Formula, Space group, Case, Theory, Remark, Principal component of the ¹²⁵Te A tensor smallest in absolute value [MHz], Intermediate-magnitude principal value of the ¹²⁵Te hyperfine tensor [MHz], Largest-magnitude principal value of the ¹²⁵Te hyperfine tensor [MHz]
zinc-blende GaAs, F-43m, "O on As's site next to Te on As's site, charge +1, spin 1/2, about C1 symmetry, nucleus: Te with 4 Ga at 2.67 to 2.74 Å, part of the defect, 4.58 Å from the atom with the most spin", hybrid DFT (HSE06), this charge is never the stable one; the isotropic part lacks core polarization; in a test radical the isotropic part was over 25% off the all-electron value, 4.11, 6.30, -20.6